compound & space group & system & lab value & method & remark & result \\
\hline
Heusler MnCo$_2$Si & - & +1.2% biaxial strain in the (001) plane & unstrained MnCo2Si (Heusler, Fm-3m): ordered moment 3.57 μB (for Mn) & TM & - & near-Fermi-level density of states (DOS, window half-width ≈ 0.2 eV) 0.316 states/eV per atom; mean Fermi velocity ⟨v$_F$⟩ 4.959 10⁵ m/s; near-E$_F$ spin polarization 99.99 %; largest single-site spin moment (m$_{max}$) 2.980 μ_B; strain-induced change in total energy 3.279 meV atom⁻¹; mean in-plane stress (negative in compression) 4.251 GPa \\
manganese tetraboride & Immm & +1.2% biaxial strain in the (100) plane & - & PBEsol & - & total magnetic moment per atom 0.11 μ_B/atom \\
Ti$_3$WCu$_3$ & R3m & - & - & SevenNet-0 (machine-learned potential) & doubtful: it relaxed to a cell whose proportions differ from the given one's by over 8%; without LO-TO splitting & highest optical phonon frequency at Γ 254 cm^-1 \\
NbMoS4 & - & sheet, +2% biaxial strain in its plane & - & r2SCAN & - & near-Fermi-level density of states (DOS, window half-width ≈ 0.2 eV) 0.402 states/eV per atom; strain-induced change in total energy 11.52 meV atom⁻¹; mean normal membrane stress (tension positive) 2.987 N/m \\